Relaxed structures from a DFT study of Cu on Si's site at the Si core of the Frank partial of vacancy type in SiC (P63mc)

They can include metastable forms and reference structures, such as a clean host or a free molecule. Learned potentials proposed many of the starting structures, and made any amorphous part.

The defect in the perfect supercell (C384CuSi383, charge +1, net moment 2 μB), relaxed in r2SCAN:
768
Lattice="15.992 -20.1532 0 15.992 20.1532 0 0 0 12.3107" pbc="T T T"
Cu 16.001 -20.129 0.007
C 15.991 -18.143 0
Si 17.788 -17.622 0.004
C 17.775 -15.726 0.001
Si 15.992 -15.112 0
C 10.661 -13.227 -0.001
C 15.992 -13.225 0
C 21.323 -13.226 0
Si 14.215 -12.592 0
Si 19.547 -12.593 0
C 8.884 -10.702 0
C 14.215 -10.7 0
C 19.546 -10.7 0
Si 10.661 -10.077 0
Si 15.992 -10.075 0
Si 21.323 -10.077 0
C 10.661 -8.188 0
C 15.992 -8.188 0
C 21.323 -8.189 -0.001
Si 7.108 -7.56 0
Si 12.438 -7.557 0
Si 17.769 -7.557 0
Si 23.099 -7.559 -0.001
C 7.107 -5.664 0
C 12.438 -5.663 0
C 17.769 -5.663 -0.001
C 23.1 -5.664 -0.001
Si 5.331 -5.043 0.001
Si 10.661 -5.04 0
Si 15.992 -5.039 -0.001
Si 21.322 -5.04 -0.001
C 5.33 -3.152 0.001
C 10.661 -3.151 0
C 15.992 -3.151 0
C 21.323 -3.151 -0.001
Si 3.554 -2.524 0.002
Si 8.885 -2.52 0.001
Si 14.215 -2.52 0
Si 19.546 -2.52 -0.001
C 3.556 -0.627 0.004
C 8.884 -0.626 0.001
C 14.215 -0.626 0
C 19.547 -0.626 -0.001
Si 5.337 0 0.003
Si 10.663 -0.002 0.001
Si 15.992 -0.002 0
Si 21.323 -0.001 -0.001
C 5.331 1.888 0.002
C 10.661 1.887 0.001
C 15.992 1.886 0
C 21.324 1.887 -0.001
Si 7.111 2.52 0.001
Si 12.439 2.518 0
Si 17.769 2.517 -0.001
Si 23.099 2.519 -0.001
C 7.108 4.414 0.001
C 12.438 4.412 0
C 17.769 4.412 -0.001
C 23.1 4.413 -0.001
C 28.431 4.415 -0.001
Si 5.333 5.041 0.001
Si 10.662 5.036 0
Si 15.992 5.035 0
Si 21.322 5.036 -0.001
Si 26.652 5.039 -0.001
C 10.661 6.924 0
C 15.992 6.923 0
C 21.323 6.924 -0.001
Si 8.885 7.556 0
Si 14.215 7.554 0
Si 19.546 7.554 0
Si 24.875 7.557 -0.001
C 14.215 9.448 0
C 19.546 9.449 0
C 8.884 9.451 0
Si 10.661 10.073 0
Si 15.992 10.069 0
Si 21.323 10.073 0
C 10.661 11.962 -0.001
C 15.992 11.959 0
C 21.323 11.962 0
Si 12.437 12.589 -0.001
Si 17.77 12.587 0
C 17.77 14.483 0.001
Si 15.993 15.098 0
C 15.994 16.997 0.002
C 15.101 -15.726 1.545
Si 13.322 -15.109 1.54
Si 18.662 -15.109 1.543
C 13.326 -13.224 1.539
C 18.658 -13.223 1.54
Si 11.548 -12.593 1.538
Si 16.881 -12.592 1.539
C 11.549 -10.7 1.539
C 16.881 -10.699 1.539
C 22.211 -10.701 1.539
Si 7.996 -10.078 1.539
Si 13.326 -10.076 1.539
Si 18.658 -10.076 1.539
C 7.996 -8.19 1.539
C 13.326 -8.188 1.539
C 18.657 -8.188 1.538
C 23.988 -8.19 1.538
Si 9.773 -7.558 1.539
Si 15.103 -7.557 1.539
Si 20.434 -7.558 1.538
Si 25.764 -7.561 1.538
C 9.772 -5.663 1.539
C 15.103 -5.663 1.538
C 20.434 -5.663 1.538
C 25.765 -5.665 1.537
Si 7.996 -5.041 1.539
Si 13.326 -5.039 1.539
Si 18.657 -5.039 1.538
Si 23.988 -5.041 1.537
C 2.669 -3.159 1.539
C 7.995 -3.151 1.54
C 13.326 -3.151 1.539
C 18.658 -3.151 1.538
C 23.989 -3.152 1.537
C 29.319 -3.16 1.541
Si 6.22 -2.521 1.54
Si 11.55 -2.52 1.539
Si 16.881 -2.52 1.538
Si 22.211 -2.521 1.537
Si 27.543 -2.526 1.535
C 6.22 -0.626 1.541
C 11.55 -0.625 1.54
C 16.881 -0.626 1.539
C 22.214 -0.626 1.537
C 27.546 -0.628 1.535
Si 2.68 0.01 1.54
Si 7.999 -0.001 1.54
Si 13.327 -0.002 1.539
Si 18.658 -0.002 1.538
Si 23.989 0 1.537
C 2.669 1.892 1.543
C 7.996 1.887 1.54
C 13.327 1.886 1.539
C 18.658 1.886 1.538
C 23.989 1.887 1.537
C 29.32 1.893 1.54
Si 4.449 2.524 1.543
Si 9.775 2.519 1.54
Si 15.104 2.517 1.539
Si 20.434 2.518 1.538
Si 25.764 2.52 1.538
C 4.444 4.416 1.54
C 9.773 4.413 1.539
C 15.103 4.412 1.538
C 20.434 4.412 1.538
C 25.765 4.414 1.538
Si 7.997 5.038 1.539
Si 13.327 5.035 1.539
Si 18.657 5.035 1.538
Si 23.987 5.038 1.538
C 7.996 6.926 1.539
C 13.326 6.924 1.539
C 18.657 6.924 1.538
C 23.988 6.926 1.538
Si 6.22 7.558 1.539
Si 11.55 7.555 1.539
Si 16.881 7.553 1.538
Si 22.211 7.556 1.538
C 11.549 9.449 1.538
C 16.881 9.448 1.539
C 22.211 9.45 1.539
Si 7.996 10.075 1.539
Si 13.326 10.071 1.538
Si 18.658 10.071 1.539
C 13.326 11.96 1.538
C 18.658 11.96 1.539
Si 15.104 12.586 1.539
Si 20.435 12.59 1.539
C 15.104 14.483 1.539
C 20.436 14.486 1.539
Si 13.327 15.102 1.539
Si 18.659 15.104 1.54
Si 16.883 17.619 1.548
Si 15.099 -17.622 1.556
C 0.936 -0.665 1.634
Si 29.331 0.014 1.555
Si 15.985 -20.143 3.093
C 15.992 -18.261 3.083
Si 17.771 -17.629 3.082
C 17.769 -15.737 3.079
Si 15.994 -15.108 3.082
C 10.661 -13.226 3.077
C 15.993 -13.223 3.079
C 21.323 -13.226 3.078
Si 14.215 -12.592 3.078
Si 19.547 -12.593 3.079
C 8.884 -10.701 3.078
C 14.215 -10.7 3.078
C 19.546 -10.7 3.078
Si 10.661 -10.077 3.078
Si 15.992 -10.075 3.078
Si 21.323 -10.077 3.078
C 10.661 -8.189 3.078
C 15.992 -8.188 3.077
C 21.323 -8.189 3.077
Si 7.108 -7.56 3.078
Si 12.438 -7.557 3.078
Si 17.769 -7.557 3.077
Si 23.099 -7.559 3.077
C 7.107 -5.664 3.078
C 12.438 -5.663 3.078
C 17.769 -5.663 3.077
C 23.1 -5.664 3.076
Si 5.331 -5.042 3.079
Si 10.661 -5.04 3.078
Si 15.992 -5.039 3.077
Si 21.322 -5.04 3.076
Si 26.653 -5.043 3.076
C 5.33 -3.152 3.079
C 10.661 -3.151 3.078
C 15.992 -3.151 3.077
C 21.323 -3.151 3.076
C 26.655 -3.152 3.075
Si 3.554 -2.523 3.08
Si 8.885 -2.521 3.079
Si 14.215 -2.52 3.078
Si 19.546 -2.52 3.077
Si 24.876 -2.522 3.075
C 3.559 -0.627 3.085
C 8.884 -0.626 3.079
C 14.215 -0.626 3.078
C 19.547 -0.626 3.077
C 24.881 -0.626 3.074
C 30.208 -0.628 3.083
Si 5.339 0.002 3.08
Si 10.662 -0.002 3.079
Si 15.992 -0.002 3.078
Si 21.323 -0.001 3.076
Si 26.655 0.003 3.082
C 5.332 1.888 3.08
C 10.661 1.887 3.078
C 15.992 1.886 3.077
C 21.324 1.887 3.076
C 26.654 1.888 3.076
Si 7.111 2.52 3.079
Si 12.439 2.518 3.078
Si 17.769 2.517 3.077
Si 23.099 2.519 3.076
Si 28.427 2.525 3.081
C 7.108 4.414 3.079
C 12.438 4.412 3.078
C 17.769 4.412 3.077
C 23.1 4.413 3.077
C 28.429 4.416 3.078
Si 5.333 5.04 3.08
Si 10.662 5.036 3.078
Si 15.992 5.035 3.077
Si 21.322 5.036 3.077
Si 26.651 5.04 3.077
C 10.661 6.925 3.078
C 15.992 6.923 3.077
C 21.323 6.925 3.077
Si 8.885 7.556 3.078
Si 14.215 7.554 3.077
Si 19.546 7.554 3.077
Si 24.875 7.558 3.077
C 14.215 9.449 3.077
C 19.546 9.449 3.078
C 8.884 9.451 3.077
Si 10.661 10.073 3.077
Si 15.992 10.07 3.078
Si 21.323 10.073 3.078
C 10.661 11.962 3.077
C 15.992 11.96 3.078
C 21.323 11.962 3.078
Si 12.438 12.589 3.077
Si 17.769 12.589 3.078
C 12.438 14.486 3.078
C 17.769 14.485 3.078
Si 15.991 15.102 3.079
C 15.988 16.992 3.082
Si 14.215 17.627 3.079
Si 15.102 -17.627 4.621
C 15.103 -15.736 4.618
Si 13.326 -15.111 4.617
Si 18.659 -15.112 4.619
C 13.327 -13.225 4.616
C 18.658 -13.226 4.617
Si 11.549 -12.594 4.616
Si 16.882 -12.592 4.617
C 11.55 -10.7 4.616
C 16.881 -10.699 4.617
C 22.211 -10.701 4.617
Si 7.996 -10.078 4.617
Si 13.326 -10.076 4.617
Si 18.658 -10.075 4.617
C 7.996 -8.19 4.617
C 13.326 -8.188 4.616
C 18.657 -8.188 4.616
C 23.988 -8.19 4.616
Si 9.773 -7.558 4.617
Si 15.103 -7.557 4.616
Si 20.434 -7.557 4.616
Si 25.764 -7.561 4.616
C 9.772 -5.663 4.617
C 15.103 -5.663 4.616
C 20.434 -5.663 4.615
C 25.765 -5.665 4.615
Si 7.996 -5.041 4.617
Si 13.326 -5.039 4.616
Si 18.657 -5.039 4.616
Si 23.988 -5.041 4.615
C 2.664 -3.152 4.617
C 7.995 -3.151 4.617
C 13.326 -3.151 4.617
C 18.658 -3.151 4.616
C 23.989 -3.151 4.614
C 29.318 -3.154 4.615
Si 6.219 -2.521 4.618
Si 11.55 -2.52 4.617
Si 16.881 -2.52 4.616
Si 22.211 -2.521 4.614
Si 27.541 -2.522 4.615
C 0.889 -0.627 4.627
C 6.219 -0.626 4.62
C 11.549 -0.626 4.617
C 16.881 -0.626 4.616
C 22.213 -0.626 4.614
C 27.542 -0.626 4.616
Si 2.666 0 4.621
Si 7.998 -0.001 4.618
Si 13.327 -0.002 4.617
Si 18.658 -0.002 4.616
Si 23.988 0 4.616
Si 29.315 0.001 4.62
C 2.665 1.888 4.618
C 7.996 1.887 4.618
C 13.326 1.886 4.617
C 18.658 1.886 4.616
C 23.989 1.887 4.615
C 29.319 1.889 4.616
Si 4.444 2.521 4.619
Si 9.774 2.519 4.617
Si 15.104 2.517 4.616
Si 20.434 2.518 4.615
Si 25.763 2.521 4.616
C 4.443 4.414 4.617
C 9.773 4.413 4.617
C 15.103 4.412 4.616
C 20.434 4.412 4.616
C 25.765 4.414 4.615
Si 7.997 5.038 4.617
Si 13.327 5.035 4.616
Si 18.657 5.035 4.616
Si 23.987 5.038 4.615
C 7.996 6.926 4.617
C 13.326 6.924 4.616
C 18.657 6.924 4.616
C 23.988 6.926 4.616
Si 6.22 7.558 4.617
Si 11.55 7.555 4.616
Si 16.881 7.554 4.616
Si 22.21 7.556 4.616
C 11.55 9.45 4.616
C 16.881 9.449 4.616
C 22.211 9.45 4.616
Si 7.996 10.075 4.616
Si 13.327 10.071 4.616
Si 18.658 10.072 4.617
C 13.326 11.96 4.616
C 18.658 11.961 4.617
Si 15.103 12.588 4.617
Si 20.434 12.592 4.617
C 15.102 14.484 4.617
C 20.434 14.488 4.617
Si 13.326 15.108 4.616
Si 18.657 15.109 4.617
Si 16.88 17.629 4.618
C 15.991 -18.264 6.156
Si 17.769 -17.631 6.157
C 17.769 -15.739 6.156
Si 15.993 -15.111 6.156
C 10.661 -13.226 6.155
C 15.993 -13.224 6.155
C 21.323 -13.227 6.156
Si 14.215 -12.593 6.155
Si 19.547 -12.594 6.156
C 8.884 -10.701 6.155
C 14.215 -10.7 6.155
C 19.546 -10.7 6.155
Si 10.661 -10.077 6.155
Si 15.992 -10.075 6.155
Si 21.323 -10.077 6.155
C 10.661 -8.189 6.155
C 15.992 -8.188 6.155
C 21.323 -8.189 6.155
Si 7.107 -7.559 6.155
Si 12.438 -7.557 6.155
Si 17.769 -7.557 6.155
Si 23.099 -7.559 6.155
C 7.107 -5.664 6.156
C 12.438 -5.663 6.155
C 17.769 -5.663 6.155
C 23.1 -5.664 6.154
Si 5.331 -5.042 6.156
Si 10.661 -5.04 6.155
Si 15.992 -5.039 6.155
Si 21.323 -5.04 6.154
Si 26.652 -5.043 6.153
C 5.329 -3.152 6.156
C 10.66 -3.151 6.156
C 15.992 -3.151 6.155
C 21.324 -3.151 6.154
C 26.653 -3.153 6.153
Si 3.554 -2.522 6.156
Si 8.884 -2.521 6.156
Si 14.215 -2.52 6.155
Si 19.546 -2.52 6.154
Si 24.875 -2.521 6.153
C 3.553 -0.626 6.159
C 8.883 -0.626 6.158
C 14.215 -0.625 6.155
C 19.547 -0.626 6.154
C 24.877 -0.626 6.153
C 30.205 -0.627 6.154
Si 5.331 0 6.158
Si 10.662 -0.001 6.157
Si 15.992 -0.002 6.155
Si 21.323 -0.001 6.154
Si 26.65 0 6.153
Si 31.976 0.004 6.156
C 5.33 1.887 6.157
C 10.661 1.887 6.156
C 15.992 1.886 6.155
C 21.323 1.887 6.154
C 26.653 1.888 6.154
Si 7.109 2.519 6.156
Si 12.439 2.518 6.156
Si 17.769 2.517 6.155
Si 23.098 2.519 6.154
Si 28.427 2.523 6.154
C 7.107 4.413 6.156
C 12.438 4.412 6.155
C 17.769 4.412 6.155
C 23.1 4.413 6.154
C 28.43 4.415 6.155
Si 5.332 5.039 6.156
Si 10.662 5.036 6.155
Si 15.992 5.035 6.155
Si 21.322 5.036 6.154
Si 26.652 5.04 6.154
C 10.661 6.925 6.155
C 15.992 6.923 6.155
C 21.323 6.925 6.155
Si 8.885 7.556 6.155
Si 14.215 7.554 6.155
Si 19.546 7.555 6.155
Si 24.875 7.558 6.155
C 14.215 9.449 6.155
C 19.546 9.45 6.155
C 8.884 9.451 6.155
Si 10.661 10.073 6.155
Si 15.992 10.071 6.155
Si 21.323 10.073 6.155
C 10.661 11.962 6.154
C 15.992 11.96 6.155
C 21.323 11.963 6.155
Si 12.437 12.59 6.154
Si 17.769 12.591 6.155
C 12.437 14.486 6.154
C 17.768 14.487 6.155
Si 15.991 15.107 6.155
C 15.99 16.999 6.155
Si 14.214 17.63 6.153
Si 15.1 -17.627 7.69
C 15.103 -15.736 7.693
Si 13.325 -15.111 7.693
Si 18.659 -15.113 7.694
C 13.326 -13.225 7.694
C 18.658 -13.226 7.694
Si 11.549 -12.594 7.693
Si 16.882 -12.592 7.693
C 11.549 -10.7 7.694
C 16.881 -10.699 7.694
C 22.211 -10.701 7.694
Si 7.996 -10.078 7.694
Si 13.326 -10.076 7.694
Si 18.658 -10.075 7.694
C 7.996 -8.189 7.694
C 13.326 -8.188 7.694
C 18.657 -8.188 7.694
C 23.988 -8.19 7.693
Si 9.773 -7.558 7.694
Si 15.103 -7.557 7.694
Si 20.434 -7.557 7.694
Si 25.764 -7.561 7.693
C 9.772 -5.663 7.694
C 15.103 -5.663 7.694
C 20.435 -5.663 7.693
C 25.765 -5.665 7.692
Si 7.995 -5.041 7.694
Si 13.326 -5.039 7.694
Si 18.657 -5.039 7.693
Si 23.987 -5.041 7.693
C 2.663 -3.153 7.695
C 7.995 -3.151 7.695
C 13.326 -3.151 7.694
C 18.658 -3.151 7.693
C 23.989 -3.152 7.692
C 29.317 -3.155 7.69
Si 6.218 -2.522 7.695
Si 11.55 -2.52 7.695
Si 16.881 -2.52 7.694
Si 22.211 -2.521 7.693
Si 27.54 -2.523 7.691
C 0.887 -0.628 7.687
C 6.215 -0.626 7.697
C 11.549 -0.626 7.695
C 16.881 -0.626 7.694
C 22.212 -0.626 7.693
C 27.54 -0.626 7.69
Si 2.663 0.001 7.696
Si 7.997 -0.001 7.697
Si 13.327 -0.002 7.695
Si 18.658 -0.002 7.694
Si 23.987 -0.001 7.692
Si 29.312 0 7.686
C 2.664 1.888 7.696
C 7.995 1.887 7.695
C 13.326 1.886 7.694
C 18.658 1.886 7.693
C 23.988 1.887 7.693
C 29.317 1.889 7.692
Si 4.443 2.521 7.695
Si 9.774 2.518 7.695
Si 15.104 2.517 7.694
Si 20.434 2.518 7.693
Si 25.762 2.521 7.692
C 4.442 4.414 7.695
C 9.773 4.412 7.694
C 15.103 4.412 7.694
C 20.434 4.412 7.693
C 25.764 4.414 7.693
Si 7.997 5.038 7.694
Si 13.327 5.035 7.694
Si 18.657 5.035 7.693
Si 23.987 5.038 7.693
C 7.996 6.925 7.694
C 13.326 6.924 7.694
C 18.657 6.924 7.694
C 23.988 6.926 7.693
Si 6.22 7.558 7.694
Si 11.55 7.555 7.694
Si 16.881 7.554 7.694
Si 22.21 7.556 7.693
C 11.55 9.449 7.694
C 16.881 9.449 7.694
C 22.211 9.451 7.694
Si 7.996 10.075 7.694
Si 13.326 10.071 7.693
Si 18.657 10.072 7.694
C 13.326 11.96 7.693
C 18.657 11.961 7.694
Si 15.103 12.588 7.693
Si 20.434 12.592 7.694
C 15.102 14.484 7.692
C 20.433 14.488 7.695
Si 13.325 15.107 7.691
Si 18.657 15.109 7.694
Si 16.879 17.627 7.692
C 15.99 -18.261 9.229
Si 17.769 -17.63 9.232
C 17.769 -15.737 9.234
Si 15.993 -15.108 9.229
C 10.661 -13.226 9.232
C 15.993 -13.223 9.232
C 21.323 -13.226 9.233
Si 14.215 -12.592 9.232
Si 19.547 -12.593 9.232
C 8.884 -10.701 9.233
C 14.215 -10.7 9.233
C 19.546 -10.7 9.233
Si 10.661 -10.077 9.233
Si 15.992 -10.075 9.233
Si 21.323 -10.077 9.233
C 10.661 -8.188 9.233
C 15.992 -8.188 9.233
C 21.323 -8.189 9.232
Si 7.108 -7.56 9.233
Si 12.438 -7.557 9.233
Si 17.769 -7.557 9.233
Si 23.099 -7.559 9.232
C 7.107 -5.664 9.233
C 12.438 -5.663 9.233
C 17.769 -5.663 9.232
C 23.1 -5.664 9.232
Si 5.33 -5.043 9.233
Si 10.661 -5.04 9.233
Si 15.992 -5.039 9.232
Si 21.323 -5.04 9.232
Si 26.652 -5.044 9.231
C 5.329 -3.152 9.235
C 10.66 -3.151 9.233
C 15.992 -3.151 9.233
C 21.324 -3.151 9.232
C 26.654 -3.153 9.23
Si 3.551 -2.524 9.233
Si 8.885 -2.52 9.234
Si 14.215 -2.52 9.233
Si 19.546 -2.52 9.232
Si 24.876 -2.522 9.231
C 3.549 -0.628 9.235
C 8.884 -0.626 9.234
C 14.215 -0.626 9.233
C 19.547 -0.626 9.232
C 24.877 -0.627 9.232
C 30.202 -0.63 9.222
Si 5.335 0.002 9.239
Si 10.662 -0.002 9.234
Si 15.993 -0.002 9.233
Si 21.323 -0.001 9.232
Si 26.651 0.002 9.224
Si 31.969 0.011 9.22
C 5.33 1.888 9.235
C 10.661 1.887 9.233
C 15.992 1.886 9.233
C 21.324 1.887 9.232
C 26.653 1.888 9.23
Si 7.11 2.52 9.234
Si 12.439 2.518 9.233
Si 17.769 2.517 9.233
Si 23.099 2.519 9.232
Si 28.426 2.525 9.228
C 7.108 4.413 9.233
C 12.438 4.412 9.233
C 17.769 4.412 9.232
C 23.1 4.413 9.232
C 28.429 4.416 9.231
Si 5.333 5.04 9.232
Si 10.662 5.036 9.233
Si 15.992 5.035 9.232
Si 21.322 5.036 9.232
Si 26.651 5.04 9.232
C 10.661 6.924 9.233
C 15.992 6.923 9.233
C 21.323 6.925 9.232
Si 8.885 7.556 9.233
Si 14.215 7.554 9.233
Si 19.546 7.555 9.232
Si 24.875 7.558 9.232
C 14.215 9.449 9.232
C 19.546 9.449 9.232
C 8.884 9.451 9.233
Si 10.661 10.073 9.232
Si 15.992 10.07 9.232
Si 21.323 10.073 9.233
C 10.661 11.962 9.232
C 15.992 11.96 9.232
C 21.323 11.962 9.233
Si 12.437 12.589 9.231
Si 17.769 12.589 9.232
C 12.437 14.484 9.23
C 17.768 14.485 9.233
Si 15.99 15.101 9.23
C 15.986 16.99 9.227
Si 14.212 17.625 9.226
C 0.92 -0.666 10.683
Si 29.321 0.012 10.75
Si 15.097 -17.623 10.758
C 15.101 -15.725 10.766
Si 13.322 -15.109 10.769
Si 18.661 -15.109 10.769
C 13.326 -13.223 10.771
C 18.658 -13.224 10.771
Si 11.548 -12.593 10.771
Si 16.881 -12.592 10.771
C 11.549 -10.7 10.771
C 16.881 -10.699 10.772
C 22.211 -10.701 10.772
Si 7.996 -10.078 10.772
Si 13.326 -10.076 10.772
Si 18.658 -10.076 10.772
C 7.996 -8.19 10.772
C 13.326 -8.188 10.772
C 18.657 -8.188 10.771
C 23.988 -8.19 10.771
Si 9.773 -7.558 10.772
Si 15.103 -7.557 10.772
Si 20.434 -7.558 10.771
Si 25.764 -7.561 10.771
C 9.772 -5.663 10.772
C 15.103 -5.663 10.771
C 20.434 -5.663 10.771
C 25.765 -5.665 10.77
Si 7.996 -5.041 10.772
Si 13.326 -5.039 10.772
Si 18.657 -5.039 10.771
Si 23.988 -5.041 10.771
C 2.667 -3.159 10.774
C 7.995 -3.151 10.773
C 13.326 -3.151 10.772
C 18.658 -3.151 10.771
C 23.989 -3.152 10.771
C 29.317 -3.162 10.764
Si 6.219 -2.521 10.773
Si 11.55 -2.52 10.772
Si 16.881 -2.52 10.771
Si 22.211 -2.521 10.771
Si 27.541 -2.526 10.769
C 6.219 -0.626 10.774
C 11.55 -0.625 10.772
C 16.881 -0.626 10.772
C 22.213 -0.626 10.771
C 27.539 -0.628 10.767
Si 2.674 0.013 10.789
Si 7.999 -0.001 10.774
Si 13.327 -0.002 10.772
Si 18.658 -0.002 10.771
Si 23.989 -0.001 10.77
C 2.666 1.893 10.774
C 7.996 1.887 10.773
C 13.327 1.886 10.772
C 18.658 1.886 10.771
C 23.989 1.887 10.771
C 29.318 1.892 10.767
Si 4.448 2.525 10.773
Si 9.775 2.519 10.773
Si 15.104 2.517 10.772
Si 20.434 2.518 10.771
Si 25.764 2.52 10.77
C 4.444 4.416 10.772
C 9.773 4.413 10.772
C 15.104 4.412 10.771
C 20.435 4.412 10.771
C 25.765 4.414 10.771
Si 7.997 5.038 10.772
Si 13.327 5.035 10.772
Si 18.657 5.035 10.771
Si 23.987 5.038 10.771
C 7.996 6.926 10.772
C 13.326 6.924 10.772
C 18.657 6.924 10.771
C 23.988 6.926 10.771
Si 6.22 7.558 10.772
Si 11.55 7.555 10.772
Si 16.88 7.553 10.771
Si 22.211 7.556 10.771
C 11.549 9.449 10.771
C 16.881 9.448 10.771
C 22.211 9.45 10.771
Si 7.996 10.075 10.771
Si 13.326 10.071 10.771
Si 18.657 10.071 10.771
C 13.326 11.96 10.771
C 18.657 11.961 10.771
Si 15.103 12.586 10.771
Si 20.435 12.59 10.772
C 15.103 14.483 10.771
C 20.435 14.487 10.772
Si 13.326 15.101 10.768
Si 18.658 15.103 10.772
Si 16.877 17.613 10.762
Si 26.653 -5.044 12.309
C 26.655 -3.153 12.308
Si 24.877 -2.522 12.309
C 30.119 -0.667 12.299
C 24.881 -0.626 12.309
Si 26.656 0.002 12.307
C 26.656 1.888 12.309
Si 28.43 2.523 12.309
C 12.439 14.485 12.309
Si 14.209 17.611 12.305
